Simulation summary

AgOs$_3$B$_2$ (No. 187) / r²SCAN+rVV10 / bulk modulus: 272 GPa
Pt$_2$CdCuO$_6$ (No. 65), temperature: 300 / Boltzmann equation in PET-MAD, on a structure that the potential relaxed and DFT didn't / mean lattice thermal conductivity at 300 K by the Boltzmann equation in a learned potential: 28.79 W/(m K) / lattice thermal conductivity in its best direction at 300 K by the Boltzmann equation in a learned potential: 43.34 W/(m K) / lattice thermal conductivity in its worst direction at 300 K by the Boltzmann equation in a learned potential: 17.16 W/(m K) / ratio of the best direction's lattice thermal conductivity to the worst's at 300 K by the Boltzmann equation in a learned potential: 2.53 / mean lattice thermal conductivity with one isotope of each element at 300 K by the Boltzmann equation in a learned potential: 29.60 W/(m K) / mean width of the phonons, as a share of their frequency, at 300 K by the Boltzmann equation in a learned potential: 0.69 %
ZnSc2O4 (Fd-3m), (310) surface / DFT (r2SCAN) / surface energy: 1.5 J/m2
YTiTaO6 (P312) / r²SCANh / energy of formation: -3.5 eV/atom
Al$_3$Ni$_4$Mn (No. 229), gap: HSE06 / an index that was given by hand (remark: with an index that was given by hand) / mask's difference in best focus between two pitches: 14.1 nm / thickness for an optical density of 3 at 193 nm: 54 nm / contrast of the mask's dense lines: 92.6 % / film's refractive index n at 193 nm: 0.95 / film's extinction coefficient k at 193 nm: 2.09
Ta$_2$Sr$_3$Si$_2$N$_8$ (No. 29), temperature: 300 / Boltzmann equation in r²SCAN / mean width of the phonons, as a share of their frequency, in r2SCAN at 300 K: 3.2 % / share of the lattice thermal conductivity that is tunnelling between modes at 300 K by the Boltzmann equation in r2SCAN: 42.38 %
niccolite (NiAs) / DFT (r2SCAN) / bulk modulus: 149 GPa
MgK$_4$P$_{14}$ (No. 1) / DFT (r2SCAN) / energy of formation: -0.4 eV/atom